{"compound": "reaction HI* + O* → OH* + I* on Si/Ti-terminated Ti5Si3(0001)", "method": "harmonic transition-state theory on optB88-vdW//rev-vdW-DF2", "remark": "the same calculation in rev-vdW-DF2 missed its lab check on barriers; the program warned about an electronic state; the barrier may be far too high, as the path may not begin at the reactant's lowest pose", "log10(k_rev/s⁻¹) at 300 °C, per site at unit coverages": 0.0}
{"compound": "pristine TiN(100) surface", "system": "etch step *NH2 + *NH → *N + NH3(g) (NH3 forming from NH2 and a neighbouring NH; once the site has reacted with 3 HCl), 1.16 nm² supercell", "method": "rev-vdW-DF2//r2SCAN+rVV10", "remark": "not checked against measurements; other bonds change too; the initial surface may have a lower form; the reference surface relaxed to a lower form", "reaction energy with the separated products as the final state [eV]": 0.07}
{"compound": "reaction Ru(C6H6)(chd)* → Ru(cyclo[CCHCHCHCHCH])(chd)* + H* on Al-terminated RuAl(100) precovered with 1.2 chd per nm²", "system": "1.61 nm² cell, chd: 1,3-cyclohexadiene", "method": "harmonic transition-state theory on rev-vdW-DF2", "remark": "this method missed its lab check on clean surfaces' barriers; the barrier may be too low, as DFT didn't follow the whole path; may be too fast, as any rise to the separated fragments isn't counted", "base-10 logarithm of the forward reaction rate constant in s⁻¹ at 200 °C": 6.2, "base-10 logarithm of the forward reaction rate constant in s⁻¹ at 300 °C": 7.1, "base-10 logarithm of the forward reaction rate constant in s⁻¹ at 400 °C": 7.8}
{"compound": "gaseous BH3(SMe2)", "system": "name: (dimethyl sulfide)trihydridoboron", "method": "binary-encounter-Bethe (BEB) theory on G0W0 levels//ωB97X-D3(BJ)", "remark": "not checked against measurements", "σ_ion (total, electron impact, 100 eV) [Å²]": 12.8, "σ_ion (total, electron impact, 200 eV) [Å²]": 9.77, "σ_ion (total, electron impact, 500 eV) [Å²]": 5.57, "σ_ion (total, electron impact, 1000 eV) [Å²]": 3.34}